First-principles data

lanthanum rhodium carbide (LaRhC2) (space group No. 76)
functional: hybrid DFT (HSE06)
calculated largest eigenvalue gap in the neighborhood of the Fermi level: 0.224 eV
calculated highest occupied to lowest unoccupied eigenvalue gap: 0.224 eV

Hf2ZrSiC4 (space group No. 156), neutral Hf monovacancy (site 2 of 2), 32-atom cell
functional: r²SCAN+D3(BJ)+SOC
calculated largest eigenvalue gap in the neighborhood of the Fermi level: 0.697 eV
calculated highest occupied to lowest unoccupied eigenvalue gap: 0.118 eV

α-cristobalite silicon dioxide (space group No. 92)
functional: HSEsol
calculated largest eigenvalue gap in the neighborhood of the Fermi level: 7.436 eV
calculated highest occupied to lowest unoccupied eigenvalue gap: 7.436 eV
measured: SiO2 (amorphous): band gap = 8.8 eV (photoconductivity threshold taken as the gap)

BaSbGaS4 (space group P21/m), Ge substituting for Ga, 1 in 4
functional: hybrid DFT (HSE06)
calculated largest eigenvalue gap in the neighborhood of the Fermi level: 2.116 eV
calculated highest occupied to lowest unoccupied eigenvalue gap: 0.000 eV

baddeleyite-type TaNO
functional: optB88-vdW
calculated largest eigenvalue gap in the neighborhood of the Fermi level: 1.970 eV
calculated highest occupied to lowest unoccupied eigenvalue gap: 1.970 eV
measured: band gap = 2.5 eV (approximate value)

In2Al5As6Sb (space group No. 160), Si replacing As (site 3 of 6), 4.17% Si
functional: hybrid DFT (HSE06)
remark: doubtful
calculated largest eigenvalue gap in the neighborhood of the Fermi level: 0.647 eV

SrBiNO5 (space group No. 1)
functional: hybrid DFT (HSE06)
calculated largest eigenvalue gap in the neighborhood of the Fermi level: 3.491 eV
calculated highest occupied to lowest unoccupied eigenvalue gap: 3.491 eV

dilithium tetraborate (space group No. 110), As replacing O (site 3 of 4), 1 in 28
functional: DSH
remark: doubtful
calculated largest eigenvalue gap in the neighborhood of the Fermi level: 4.590 eV
measured: undoped Li2B4O7 (I41cd): optical gap = 7.3 eV (absorption edge)